First-principles data

CsInSe2 (I-4m2) was studied in SG4, where its elastic constant C13 equals 17.85 GPa, its elastic constant C33 equals 43.46 GPa, its elastic constant C44 equals 17.15 GPa, its Poisson's ratio (Hill average) equals 0.264, its longitudinal speed of sound in a polycrystal equals 3.060 km/s and its transverse speed of sound in a polycrystal equals 1.732 km/s. Within SCAN0, Mo$_{3}$S$_{3}$Se$_{2}$Te (Cm) (-1.5% (001) biaxial strain) is found to have a calculated smallest direct gap of 2.706 eV.